DFT-PBEsol predicts that the (010) surface of TiNbRu3Al (Amm2) (6.4 Å film) has a work function Φ of 4.64 eV. DFT (r2SCAN) gives a (010)-oriented surface of Ni$_{3}$AgSn$_{3}$ (Cm, monoclinic) (10.2 Å film) a work function Φ of 4.51 eV. DFT (r2SCAN) predicts that a (10$\bar{1}$0)-oriented surface of Sc$_{2}$PdGa$_{3}$ (P6$_{3}$/mmc, hexagonal) (13.7 Å film) has a work function Φ of 3.52 eV. DFT (LDA) predicts that a (100)-oriented surface of ZrAg$_{2}$ (I4/mmm, tetragonal) (5.3 Å film) has a work function Φ of 3.98 eV. hybrid DFT (HSE06) predicts that the (110) surface of TiMo2 (I4/mmm) (11.0 Å film) has a work function Φ of 4.59 eV. v2-sregTM gives a (010)-oriented surface of Fe$_{5}$Ir (Cmmm, orthorhombic) (17.3 Å film) a work function Φ of 3.88 eV. DFT-PBEsol predicts that a (10-10) film of SrPtZn (about 12 Å thick (on the ordered crystal's own axes), with Ca for the outermost Sr) has a work function Φ of 2.81 eV. HISS predicts that a (100)-oriented surface of Ca$_{2}$Cu$_{3}$O$_{5}$ (Cmmm, orthorhombic) (5.8 Å film) has a work function Φ of 4.56 eV.